## monoclinic ZrO2, V_O–Al_Zr center, charge +2, spin 1/2, on the O site with 3 Zr at a mean 2.09 Å, about C1 symmetry, nucleus: Zr with 7 O at 2.04 to 2.28 Å, 4.73 Å from the atom with the most spin
PBEsol on HSE06 geometries results
⁹¹Zr nuclear quadrupole coupling constant (NQCC): -26.9 MHz
atomic spin population (Voronoi partitioning): 0.003 electrons